Relaxed structures from a DFT study of interstitial N at the Lomer edge dislocation in C (Fd-3m)

They can include metastable forms and reference structures, such as a clean host or a free molecule. Learned potentials proposed many of the starting structures, and made any amorphous part.

The defect in the dipole's cell (C560N, charge +3, net moment 2 μB), relaxed in r2SCAN:
561
Lattice="12.608 -12.6352 -1.2587 12.6073 12.6352 1.2585 0 0 10.0687" pbc="T T T"
C 12.61 -11.27 -0.001
C 13.985 -10.375 -0.001
C 11.473 -10.333 -0.001
C 12.913 -7.662 -0.002
C 15.451 -7.68 -0.002
C 7.976 -7.567 -0.001
C 10.438 -7.631 -0.002
C 11.691 -6.757 -0.001
C 14.196 -6.763 -0.001
C 16.76 -6.769 -0.001
C 6.725 -6.733 0
C 9.227 -6.741 0
C 5.48 -4.232 0
C 7.962 -4.233 -0.001
C 10.397 -4.133 -0.002
C 12.864 -4.066 -0.002
C 15.412 -4.021 -0.002
C 18.025 -3.953 -0.006
C 20.66 -3.974 0.001
C 6.723 -3.436 0
C 4.31 -3.306 0.001
C 9.136 -3.306 0
C 11.557 -3.187 0
C 14.059 -3.137 0
C 16.646 -3.069 -0.002
C 22.028 -3.089 0.002
C 19.346 -2.986 -0.004
C 7.519 -0.85 0
C 5.922 -0.849 0
C 0.985 -0.47 0
C 3.497 -0.545 0
C 9.941 -0.545 -0.001
C 12.449 -0.465 0
C 14.976 -0.405 0.001
C 23.667 -0.422 0
C 17.578 -0.288 0
C 21.056 -0.313 -0.002
C 12.472 -12.157 1.257
C 14.069 -9.48 1.257
C 11.563 -9.441 1.257
C 12.872 -8.558 1.257
C 15.419 -8.593 1.258
C 10.401 -8.503 1.258
C 6.721 -5.899 1.258
C 9.224 -5.895 1.257
C 11.688 -5.874 1.257
C 14.193 -5.855 1.257
C 16.758 -5.84 1.257
C 19.335 -5.84 1.258
C 5.471 -5.067 1.259
C 7.979 -5.068 1.259
C 10.439 -5.003 1.258
C 12.911 -4.962 1.258
C 15.449 -4.933 1.258
C 18.042 -4.887 1.258
C 6.721 -2.627 1.258
C 4.376 -2.438 1.259
C 9.065 -2.44 1.257
C 11.461 -2.295 1.257
C 13.97 -2.244 1.257
C 16.575 -2.169 1.257
C 22.088 -2.183 1.258
C 19.347 -2.064 1.258
C 5.635 -1.677 1.259
C 7.807 -1.677 1.259
C 3.316 -1.433 1.259
C 10.126 -1.432 1.259
C 12.596 -1.352 1.259
C 15.126 -1.292 1.259
C 23.528 -1.306 1.258
C 17.756 -1.167 1.258
C 20.892 -1.188 1.258
C 5.169 1.191 1.258
C 8.27 1.19 1.258
C 2.537 1.314 1.258
C 10.9 1.314 1.258
C 13.429 1.374 1.258
C 22.74 1.437 1.257
C 15.899 1.457 1.258
C 18.233 1.686 1.258
C 20.411 1.674 1.257
C 6.722 2.077 1.259
C 3.979 2.19 1.258
C 9.464 2.187 1.259
C 12.062 2.262 1.26
C 14.567 2.317 1.26
C 21.674 2.437 1.257
C 16.974 2.454 1.259
C 19.327 2.629 1.258
C 5.43 4.912 1.258
C 8.019 4.907 1.259
C 10.605 4.946 1.26
C 13.135 4.976 1.26
C 15.608 5.014 1.259
C 18.074 5.073 1.258
C 6.727 5.855 1.259
C 9.307 5.851 1.262
C 11.862 5.867 1.261
C 14.362 5.883 1.26
C 16.828 5.899 1.26
C 15.653 8.504 1.259
C 10.651 8.601 1.261
C 13.19 8.567 1.26
C 14.496 9.446 1.26
C 11.997 9.489 1.26
C 12.611 -11.27 2.516
C 13.986 -10.375 2.516
C 11.473 -10.333 2.516
C 12.913 -7.662 2.516
C 15.451 -7.68 2.516
C 7.975 -7.567 2.516
C 10.438 -7.632 2.516
C 11.691 -6.757 2.516
C 14.196 -6.763 2.516
C 16.76 -6.769 2.517
C 6.725 -6.734 2.517
C 9.227 -6.741 2.517
C 5.48 -4.232 2.517
C 7.962 -4.233 2.516
C 10.397 -4.133 2.515
C 12.864 -4.066 2.515
C 15.412 -4.021 2.516
C 18.025 -3.953 2.521
C 20.66 -3.973 2.515
C 6.723 -3.436 2.517
C 4.31 -3.306 2.518
C 9.136 -3.306 2.517
C 11.557 -3.187 2.517
C 14.059 -3.137 2.517
C 16.646 -3.069 2.519
C 22.028 -3.089 2.515
C 19.346 -2.986 2.52
C 7.519 -0.85 2.517
C 5.922 -0.849 2.517
C 0.985 -0.47 2.517
C 3.497 -0.545 2.517
C 9.941 -0.545 2.516
C 12.449 -0.465 2.515
C 14.976 -0.405 2.514
C 23.667 -0.422 2.516
C 17.578 -0.288 2.515
C 21.056 -0.312 2.517
C 5.002 0.313 2.517
C 8.44 0.311 2.517
C 2.397 0.429 2.517
C 11.043 0.43 2.517
C 13.57 0.488 2.516
C 22.562 0.548 2.516
C 16.072 0.576 2.513
C 20.122 0.845 2.518
C 18.513 0.861 2.518
C 6.722 3.001 2.517
C 4.045 3.094 2.516
C 9.398 3.09 2.517
C 11.977 3.155 2.516
C 14.474 3.21 2.514
C 16.905 3.321 2.514
C 21.742 3.304 2.517
C 19.328 3.438 2.516
C 5.413 3.979 2.517
C 8.034 3.974 2.517
C 10.637 4.035 2.518
C 13.176 4.082 2.517
C 15.644 4.147 2.516
C 18.088 4.239 2.517
C 20.572 4.232 2.517
C 16.826 6.745 2.517
C 9.306 6.781 2.517
C 11.864 6.774 2.518
C 14.363 6.764 2.517
C 15.615 7.634 2.518
C 8.029 7.734 2.517
C 10.615 7.69 2.518
C 13.146 7.671 2.518
C 14.587 10.339 2.518
C 12.08 10.384 2.517
C 13.452 11.278 2.517
C 12.475 -12.157 3.774
C 14.069 -9.481 3.774
C 11.562 -9.442 3.774
C 12.872 -8.559 3.774
C 15.419 -8.593 3.775
C 10.401 -8.503 3.775
C 6.721 -5.9 3.775
C 9.224 -5.895 3.774
C 11.689 -5.874 3.774
C 14.194 -5.855 3.775
C 16.76 -5.84 3.777
C 19.341 -5.844 3.775
C 5.471 -5.067 3.776
C 7.978 -5.068 3.776
C 10.439 -5.002 3.775
C 12.911 -4.961 3.775
C 15.45 -4.932 3.776
C 18.047 -4.887 3.779
C 6.72 -2.627 3.775
C 4.377 -2.439 3.776
C 9.064 -2.44 3.774
C 11.458 -2.295 3.773
C 13.961 -2.242 3.773
C 16.558 -2.161 3.775
C 22.105 -2.188 3.772
C 19.397 -2.082 3.791
C 5.636 -1.677 3.776
C 7.806 -1.677 3.776
C 3.317 -1.433 3.776
C 10.124 -1.432 3.775
C 12.591 -1.351 3.775
C 15.11 -1.286 3.774
C 23.536 -1.308 3.773
C 20.907 -1.198 3.776
C 17.69 -1.133 3.787
C 5.169 1.191 3.775
C 8.27 1.19 3.775
C 2.537 1.314 3.775
C 10.898 1.315 3.775
C 13.424 1.377 3.772
C 22.741 1.435 3.775
C 15.879 1.476 3.762
C 18.225 1.698 3.771
C 20.407 1.667 3.779
C 6.722 2.077 3.776
C 3.98 2.19 3.775
C 9.463 2.187 3.776
C 12.061 2.262 3.776
C 14.56 2.324 3.769
C 21.673 2.433 3.777
C 16.966 2.462 3.771
C 19.327 2.629 3.777
C 5.43 4.912 3.775
C 8.019 4.906 3.775
C 10.606 4.946 3.774
C 13.136 4.975 3.775
C 15.608 5.013 3.774
C 18.073 5.073 3.775
C 6.727 5.855 3.775
C 9.307 5.851 3.774
C 11.863 5.867 3.775
C 14.362 5.883 3.776
C 16.828 5.899 3.776
C 15.653 8.504 3.776
C 10.651 8.601 3.774
C 13.19 8.567 3.775
C 14.496 9.446 3.776
C 11.997 9.489 3.775
C 12.61 -11.271 5.033
C 13.986 -10.375 5.033
C 11.472 -10.334 5.033
C 12.913 -7.662 5.033
C 15.451 -7.681 5.033
C 7.975 -7.567 5.033
C 10.438 -7.632 5.033
C 11.691 -6.756 5.033
C 14.196 -6.762 5.033
C 16.76 -6.77 5.034
C 6.725 -6.734 5.034
C 9.227 -6.741 5.034
C 5.481 -4.232 5.034
C 7.962 -4.233 5.033
C 10.397 -4.133 5.032
C 12.863 -4.065 5.032
C 15.414 -4.018 5.034
C 18.045 -3.955 5.045
C 20.694 -4.007 5.018
C 6.723 -3.436 5.035
C 4.311 -3.306 5.035
C 9.135 -3.306 5.034
C 11.555 -3.186 5.034
C 14.054 -3.134 5.034
C 16.641 -3.053 5.038
C 19.435 -3.053 5.016
C 22.066 -3.099 5.028
C 7.519 -0.85 5.034
C 5.922 -0.85 5.034
C 0.989 -0.47 5.034
C 3.499 -0.545 5.034
C 9.938 -0.544 5.033
C 12.44 -0.462 5.032
C 14.947 -0.392 5.027
C 23.678 -0.424 5.033
C 21.079 -0.329 5.035
C 17.424 -0.186 4.999
C 5.002 0.313 5.034
C 8.439 0.311 5.034
C 2.398 0.429 5.034
C 11.04 0.43 5.035
C 13.561 0.49 5.033
C 22.568 0.545 5.032
C 16.035 0.606 5.011
C 20.112 0.825 5.037
C 18.474 0.878 5.029
C 6.722 3.001 5.034
C 4.044 3.094 5.033
C 9.398 3.09 5.034
C 11.976 3.156 5.033
C 14.473 3.21 5.032
C 16.902 3.323 5.032
C 21.739 3.301 5.034
C 19.326 3.438 5.034
C 5.413 3.978 5.034
C 8.035 3.974 5.034
C 10.637 4.036 5.034
C 13.176 4.082 5.034
C 15.643 4.148 5.034
C 18.087 4.239 5.034
C 20.571 4.232 5.034
C 16.826 6.745 5.034
C 9.313 6.773 5.028
C 11.867 6.771 5.032
C 14.364 6.763 5.034
C 15.616 7.634 5.035
C 8.046 7.716 5.026
C 10.622 7.685 5.031
C 13.148 7.67 5.034
C 14.589 10.339 5.034
C 12.086 10.383 5.033
C 13.455 11.278 5.033
C 12.475 -12.157 6.293
C 14.069 -9.481 6.292
C 11.562 -9.442 6.291
C 12.872 -8.559 6.291
C 15.419 -8.593 6.292
C 10.401 -8.503 6.291
C 6.721 -5.9 6.292
C 9.224 -5.895 6.291
C 11.689 -5.874 6.291
C 14.194 -5.854 6.291
C 16.76 -5.841 6.292
C 19.344 -5.848 6.292
C 5.471 -5.067 6.294
C 7.978 -5.068 6.293
C 10.439 -5.002 6.292
C 12.911 -4.961 6.292
C 15.451 -4.931 6.292
C 18.05 -4.892 6.292
C 6.72 -2.627 6.292
C 4.378 -2.439 6.293
C 9.062 -2.44 6.292
C 11.453 -2.294 6.291
C 13.943 -2.237 6.291
C 19.667 -2.195 6.292
C 22.193 -2.195 6.292
C 16.494 -2.14 6.292
C 5.636 -1.677 6.293
C 7.806 -1.677 6.293
C 3.32 -1.434 6.293
C 10.122 -1.432 6.293
C 12.583 -1.35 6.293
C 15.082 -1.283 6.293
C 21.041 -1.252 6.292
C 23.567 -1.316 6.292
N 18.846 -1.144 6.292
C 17.492 -1.01 6.293
C 5.169 1.19 6.293
C 8.269 1.19 6.292
C 2.536 1.313 6.292
C 10.897 1.315 6.292
C 13.421 1.378 6.292
C 22.739 1.432 6.291
C 15.876 1.479 6.292
C 18.22 1.699 6.292
C 20.397 1.659 6.292
C 6.723 2.077 6.293
C 3.98 2.19 6.292
C 9.463 2.187 6.294
C 12.06 2.263 6.294
C 14.559 2.324 6.294
C 21.668 2.429 6.291
C 16.962 2.463 6.294
C 19.323 2.628 6.293
C 5.431 4.91 6.292
C 8.02 4.905 6.292
C 10.606 4.946 6.292
C 13.136 4.975 6.293
C 15.607 5.014 6.293
C 18.072 5.073 6.292
C 9.309 5.85 6.292
C 6.73 5.852 6.292
C 11.863 5.867 6.293
C 14.362 5.883 6.294
C 16.828 5.899 6.294
C 15.656 8.503 6.293
C 10.668 8.593 6.288
C 13.197 8.565 6.292
C 14.501 9.445 6.293
C 12.01 9.487 6.291
C 11.473 -10.333 7.55
C 12.913 -7.662 7.549
C 15.451 -7.681 7.55
C 7.975 -7.567 7.55
C 10.438 -7.632 7.549
C 11.691 -6.757 7.55
C 14.196 -6.763 7.55
C 10.396 -4.133 7.55
C 12.863 -4.065 7.55
C 15.414 -4.018 7.549
C 18.045 -3.955 7.539
C 16.641 -3.053 7.547
C 21.079 -0.329 7.548
C 20.112 0.825 7.547
C 21.74 3.302 7.548
C 19.326 3.438 7.55
C 12.611 -11.27 7.551
C 13.986 -10.375 7.55
C 16.76 -6.77 7.55
C 6.725 -6.733 7.552
C 9.227 -6.741 7.551
C 5.481 -4.232 7.551
C 7.962 -4.233 7.55
C 20.694 -4.007 7.567
C 6.723 -3.436 7.552
C 4.311 -3.306 7.552
C 9.135 -3.306 7.551
C 11.555 -3.187 7.551
C 14.054 -3.134 7.551
C 19.435 -3.053 7.569
C 22.066 -3.099 7.558
C 7.519 -0.85 7.551
C 5.922 -0.85 7.552
C 0.989 -0.47 7.552
C 3.498 -0.545 7.552
C 9.938 -0.544 7.551
C 12.439 -0.462 7.551
C 14.947 -0.392 7.557
C 23.677 -0.424 7.552
C 17.423 -0.186 7.585
C 5.002 0.313 7.552
C 8.44 0.311 7.552
C 2.398 0.429 7.551
C 11.04 0.43 7.553
C 13.561 0.49 7.554
C 22.568 0.545 7.551
C 16.035 0.606 7.576
C 18.475 0.877 7.556
C 6.722 3.001 7.551
C 4.045 3.094 7.551
C 9.398 3.09 7.551
C 11.976 3.156 7.552
C 14.473 3.21 7.554
C 16.902 3.323 7.553
C 5.414 3.978 7.551
C 8.036 3.974 7.552
C 10.637 4.036 7.553
C 13.176 4.082 7.554
C 15.643 4.148 7.554
C 18.087 4.239 7.552
C 20.571 4.232 7.55
C 16.827 6.744 7.551
C 9.315 6.772 7.551
C 11.868 6.771 7.552
C 14.365 6.763 7.552
C 15.617 7.634 7.553
C 8.049 7.712 7.552
C 10.624 7.686 7.552
C 13.15 7.67 7.553
C 14.595 10.339 7.552
C 12.109 10.382 7.552
C 13.464 11.276 7.551
C 12.472 -12.157 8.81
C 14.069 -9.48 8.809
C 11.563 -9.441 8.808
C 12.872 -8.559 8.808
C 15.418 -8.593 8.809
C 10.401 -8.502 8.808
C 6.721 -5.899 8.809
C 9.224 -5.895 8.808
C 11.688 -5.874 8.808
C 14.194 -5.855 8.808
C 16.76 -5.84 8.806
C 19.341 -5.844 8.81
C 5.471 -5.067 8.811
C 7.979 -5.068 8.81
C 10.439 -5.003 8.81
C 12.911 -4.961 8.809
C 15.45 -4.932 8.808
C 18.047 -4.887 8.806
C 6.72 -2.627 8.81
C 4.377 -2.439 8.811
C 9.064 -2.44 8.809
C 11.458 -2.295 8.809
C 13.961 -2.242 8.81
C 16.558 -2.16 8.808
C 22.105 -2.188 8.812
C 19.395 -2.082 8.793
C 5.636 -1.677 8.811
C 7.806 -1.677 8.81
C 3.317 -1.433 8.811
C 10.124 -1.432 8.81
C 12.591 -1.351 8.811
C 15.11 -1.287 8.812
C 23.536 -1.308 8.812
C 20.907 -1.198 8.809
C 17.691 -1.132 8.798
C 5.169 1.191 8.81
C 8.269 1.19 8.81
C 2.537 1.314 8.81
C 10.898 1.315 8.81
C 13.424 1.377 8.813
C 22.741 1.435 8.808
C 15.878 1.476 8.822
C 18.225 1.698 8.813
C 20.407 1.667 8.804
C 6.723 2.077 8.81
C 3.98 2.19 8.81
C 9.463 2.187 8.811
C 12.061 2.263 8.813
C 14.56 2.324 8.819
C 21.673 2.433 8.806
C 16.966 2.462 8.816
C 19.326 2.629 8.808
C 5.431 4.911 8.809
C 8.02 4.905 8.81
C 10.606 4.946 8.811
C 13.136 4.975 8.812
C 15.608 5.014 8.811
C 18.073 5.073 8.81
C 9.308 5.85 8.813
C 6.73 5.852 8.81
C 11.863 5.867 8.812
C 14.362 5.883 8.812
C 16.828 5.899 8.811
C 15.656 8.504 8.811
C 10.668 8.593 8.816
C 13.197 8.565 8.812
C 14.501 9.445 8.811
C 12.01 9.487 8.812
C 5.002 0.313 10.069
C 8.44 0.311 10.069
C 2.397 0.429 10.069
C 11.043 0.43 10.07
C 13.57 0.488 10.071
C 22.562 0.548 10.067
C 16.073 0.576 10.074
C 20.122 0.845 10.065
C 18.513 0.861 10.067
C 6.722 3.001 10.068
C 4.045 3.094 10.068
C 9.398 3.091 10.069
C 11.977 3.156 10.07
C 14.474 3.21 10.072
C 16.905 3.321 10.071
C 21.742 3.304 10.066
C 19.328 3.438 10.067
C 5.413 3.978 10.068
C 8.035 3.974 10.07
C 10.637 4.036 10.071
C 13.176 4.083 10.072
C 15.644 4.147 10.072
C 18.088 4.239 10.069
C 20.572 4.232 10.068
C 16.827 6.745 10.069
C 9.313 6.773 10.075
C 11.867 6.772 10.072
C 14.364 6.764 10.07
C 15.617 7.634 10.07
C 8.046 7.716 10.077
C 10.622 7.686 10.073
C 13.148 7.67 10.071
C 14.589 10.339 10.07
C 12.086 10.383 10.071
C 13.455 11.278 10.07
